Simulation summary

Crystal; System; Method; Remark; Result
SiCl4 adsorbed on Si(110), with one H on each top Si atom; coverage 0.80 per nm², intact; ωB97M-V//r²SCAN+rVV10; not checked against measurements; adsorption energy (negative if bound) -0.37 eV
GaEt3 adsorbed on α-quartz SiO2(0001) with 9.7 geminal silanols per nm²; molecularly adsorbed at 0.70 per nm²; rev-vdW-DF2//r²SCAN+rVV10; the same calculation in r2SCAN+rVV10 missed its lab check; adsorption energy (negative if bound) -0.68 eV
H2S on 1 ML Cl-capped Ge(111) (one Cl atop each top Ge); molecularly adsorbed at 0.80 per nm²; ωB97M-V//r²SCAN+rVV10; not checked against measurements; adsorption energy (negative if bound) -0.15 eV
SiO adsorbed on the Ir(211) surface; -; rev-vdW-DF2; this method missed its lab check; "adsorption energy (negative if bound) -3.97 eV; formation energy (against H2O(g), SiH4(g) and H2(g)) -2.66 eV"
HF on unpassivated amorphous HfO2; molecularly adsorbed at 0.84 per nm²; HSE06-D3//r²SCAN+rVV10; "not checked against measurements; one small patch, and a learned potential made the glass; at best metastable, as a reacted form is lower in r2SCAN+rVV10"; adsorption energy (negative if bound) -0.70 eV
CO on Ru(0001) with 3.9 preadsorbed N atoms per nm²; in-plane cell area 1.02 nm²; optB88-vdW//rev-vdW-DF2; "the same calculation in rev-vdW-DF2 missed its lab check on clean surfaces; the search may have missed a lower arrangement of the layer"; "adsorption energy (negative if bound) -1.83 eV; change in adsorption energy from the clean surface (positive if weaker) 0.15 eV"
SiMe3Cl adsorbed on a free monolayer of WSe2; molecularly adsorbed at 0.66 per nm²; rev-vdW-DF2//r²SCAN+rVV10; not checked against measurements; adsorption energy (negative if bound) -0.36 eV
H2S/β-Si3N4(0001) with 6.0 nm⁻² Si–H and 6.0 nm⁻² NH; molecularly adsorbed at 0.67 per nm²; RPA@PBEsol//r²SCAN+rVV10; not checked against measurements; adsorption energy (negative if bound) -0.19 eV
Cl* on a-Al2O3, OH density 7.2 nm⁻²; θ = 0.90 nm⁻²; HSE06-D3//r²SCAN+rVV10; "not checked against measurements; one small patch, and a learned potential made the glass; the surface is metastable, as it has a lower form; a bond of the surface opens"; "adsorption energy (negative if bound) -0.97 eV; adsorption energy (against half a free Cl2 molecule) 0.35 eV"
MoO2F on Mo(110) with 10.7 preadsorbed O atoms per nm²; in-plane cell area 1.12 nm²; r²SCAN+rVV10//rev-vdW-DF2; "the same calculation in rev-vdW-DF2 missed its lab check on clean surfaces; the layer rearranges into a higher form than its reference, and a lower one may exist; the layer has a lower arrangement that the search missed"; "adsorption energy (negative if bound) -4.38 eV; change in adsorption energy from the clean surface (positive if weaker) 1.32 eV"
pyridine adsorbed on bare cubic TaN(100), distorted; molecularly adsorbed at 0.65 per nm²; RPA@PBEsol//r²SCAN+rVV10; "not checked against measurements; the program warned about an electronic state; the thin slab distorts; the surface is metastable, as it has a lower form"; adsorption energy (negative if bound) -2.23 eV
WF6 adsorbed on TiN(111), with a full layer of O in the places of the next N, and H on one O in three; coverage 1.08 per nm², intact; vdW-DF2; "not checked against measurements; an idealized termination"; adsorption energy (negative if bound) -0.94 eV